With DFT-LDA, we obtain for Na2AgTlF6 [R3, #146] (-2% (11-20) biaxial strain) an electron effective mass m* of 0.57 m_e.

With HSE12, we obtain for PdSe2 [C2/c] a calculated electronic band gap of 0.70 eV. In experiments on PdSe2 (Pbca), the band gap is 0.4 eV (thermal gap).

With DFT (r2SCAN), we obtain for TiMnAs [P-62m, #189] (parallel (FM) spin order) a magnetic moment of 0.79 μ_B/atom.

With r²SCAN-L, we obtain for Ta2RuPt [Cmmm] a calculated electronic band gap of 0.00 eV.

With hybrid DFT (HSE06), we obtain for ScO2 [C2/m, #12] an E_form of -3.03 eV per atom.

With B3LYP, we obtain for Rb2AgYF6 [Fm-3m] an absorption edge at α = 10 μm⁻¹ of 8.658 eV, an optical reflectivity at a wavelength of 589 nm of 3.343 %, an optical constant n at 589 nm of 1.448, a 589 nm extinction coefficient of 0.000, an optical constant n at 193 nm of 1.550 and a 193 nm extinction coefficient of 0.018.

With HSE06+D3(BJ), we obtain for laitakarite (Bi4Se3) [R-3m, #166] (-1.2% uniaxial deformation along [0001]) a calculated electronic band gap of 0.00 eV.

Calculations on BaHgIn [C2/m, #12] (at the lattice parameters of BaZnIn) with DFT (r2SCAN) yield a mean distance to the closest neighbouring atom of 3.067 angstrom and an avg. NN distance at the Hg site (4 neighbors) of 2.990 angstrom.

Calculations on NiGeF4 [C2/c, #15] (under an applied pressure of 3 GPa) with r²SCAN+rVV10 yield a magnetic moment of 0.33 μ_B/atom.

Calculations on Pt5CuAl4 [P4/mmm, #123] with PET-OMat-S (machine-learned potential) (remark: without LO-TO splitting) yield a highest Γ-point phonon frequency of 352 cm^-1.

Calculations on Ag2ZnSnS4 [I-42m] (at 1.5 GPa) with r²SCAN0 yield a calculated minimum vertical band gap of 2.351 eV.

With hybrid DFT (HSE06), we obtain for MnRu2Sb [Fm-3m, #225] a magnetic moment of 1.06 μ_B/atom.

Calculations on CoIn8 [P-62m, #189] (+1.5% (0001) biaxial strain) with DFT (r2SCAN) yield a mean density of states in a window of roughly ±0.2 eV centred on E_F of 0.417 states/eV per atom and a mean in-plane stress σ_∥ (positive = tensile) of 0.844 GPa.

With PET-MAD-S 1.6 (machine-learned potential), we obtain for Ca2GeO4 [I4/mmm, #139] (under an applied pressure of 16 GPa) an isotropic shear modulus μ (Hill approximation) of 105.0 GPa, a Hill Young's modulus E_H of 271.4 GPa, a C11 of 378.0 GPa, a C12 of 111.8 GPa, a C13 of 145.3 GPa and a C33 of 409.3 GPa.

With hybrid DFT (HSE06), we obtain for Ta2IrAl5 [C2/m] (+2.4% uniaxial strain along [010]) a mean density of states in a window of roughly ±0.2 eV centred on E_F of 0.413 states/eV per atom, an E(ε) − E(0) of 6.598 meV atom⁻¹ and a uniaxial tensile stress (negative in compression) of 5.335 GPa.

With mBEEF, we obtain for TiAlCo2 [P4/mmm] an atomic volume of 12.2 Å3/atom.